Calculated properties

Ti2Se3S (space group Cm) | r2SCAN+rVV10 | density of states within about 0.2 eV of the Fermi level 0.142 states/eV per atom
SrMn2BiO6 (space group I4mm), -2.4% uniaxial strain along [100] | PBEsol | density of states within about 0.2 eV of the Fermi level 0.129 states/eV per atom | spin polarisation near the Fermi level 83.26 % | largest spin moment on one atom 2.769 μB | energy relative to the unstrained cell 4.990 meV/atom | uniaxial stress, positive in tension -6.016 GPa
L10 GaTi (space group P4/mmm) | PBE | density of states within about 0.2 eV of the Fermi level 0.730 states/eV per atom | mean Fermi velocity 4.148 10⁵ m/s
TiWS2Se2 (space group P3m1), under 3 GPa | PBE | density of states within about 0.2 eV of the Fermi level 0.311 states/eV per atom
Ir2SrPbO6 (space group P-6m2) | PBEsol | density of states within about 0.2 eV of the Fermi level 0.463 states/eV per atom
AuBSe2 (space group P3m1) | PBEsol | density of states within about 0.2 eV of the Fermi level 0.254 states/eV per atom
TaN (space group P63/mmc), biaxially strained by -1.5% in the (11-20) plane | SCAN | density of states within about 0.2 eV of the Fermi level 0.146 states/eV per atom
Nb2TaN3 (space group Amm2), uniaxial strain ∥ [100]: +1.5% | PBEsol | density of states within about 0.2 eV of the Fermi level 0.075 states/eV per atom | energy relative to the unstrained cell 5.454 meV/atom | uniaxial stress, positive in tension 11.19 GPa
antiperovskite AlMn3C (space group Pm-3m), lattice parameters set to Mn3ZnC values | RPBE | density of states within about 0.2 eV of the Fermi level 0.947 states/eV per atom | spin polarisation near the Fermi level -35.09 % | largest spin moment on one atom 1.562 μB; vs experiment: unstrained AlMn3C (perovskite type, Pm-3m): ordered moment = 1.25 μB (for Mn)
Au3Ag2In2Sn3 (space group Pm), at 6 GPa | optB88-vdW | density of states within about 0.2 eV of the Fermi level 0.351 states/eV per atom
TiNbN2 (space group I41/amd) | AM05 | density of states within about 0.2 eV of the Fermi level 0.466 states/eV per atom
PtCo2Fe (space group P2/m), +3.38% shear deformation between [010] and [100] | LDA | density of states within about 0.2 eV of the Fermi level 0.998 states/eV per atom | mean Fermi velocity 2.884 10⁵ m/s | spin polarisation near the Fermi level -44.29 % | largest spin moment on one atom 2.554 μB | energy relative to the unstrained cell 5.636 meV/atom | shear stress 4.551 GPa
ordered Cu3Al0.5Ga0.5 (space group Pmm2) | r2SCAN+D3(BJ) | density of states within about 0.2 eV of the Fermi level 0.305 states/eV per atom
kappa-AlCo3C (space group Pm-3m), +4.5% shear deformation between [110] and [001] | WC (remark: doubtful) | density of states within about 0.2 eV of the Fermi level 0.524 states/eV per atom
WTiO4 (space group Cmmm), +3.6% shear strain between [100] and [001] | PBEsol | density of states within about 0.2 eV of the Fermi level 0.617 states/eV per atom
PbSi2CGe2 (space group P3m1) | PBE | density of states within about 0.2 eV of the Fermi level 0.306 states/eV per atom
Nb4HfC2N3 (space group R3m) | r²SCAN | density of states within about 0.2 eV of the Fermi level 0.320 states/eV per atom
LiFeZr2O6 (space group Pmm2), at 8 GPa | PBEsol | density of states within about 0.2 eV of the Fermi level 0.364 states/eV per atom | spin polarisation near the Fermi level -76.90 % | largest spin moment on one atom 3.856 μB
ordered GaAs0.5Sb0.5 (space group P-4m2), under 3 GPa | WC | density of states within about 0.2 eV of the Fermi level 0.382 states/eV per atom
CuNaClI (space group P4/mmm) | BLYP | density of states within about 0.2 eV of the Fermi level 0.123 states/eV per atom
MoRu (space group P-6m2) | rSCAN | density of states within about 0.2 eV of the Fermi level 0.854 states/eV per atom | mean Fermi velocity 5.179 10⁵ m/s
TiVCu2 (space group Pmm2) | RPBE | density of states within about 0.2 eV of the Fermi level 0.847 states/eV per atom | mean Fermi velocity 3.084 10⁵ m/s
ordered W0.5Mo0.5N (space group P-3m1), biaxially strained by +1% in the (10-10) plane | PBE | density of states within about 0.2 eV of the Fermi level 0.450 states/eV per atom | mean Fermi velocity 7.249 10⁵ m/s
PtTaGe (space group P4/nmm), under 6 GPa | PBE | density of states within about 0.2 eV of the Fermi level 0.667 states/eV per atom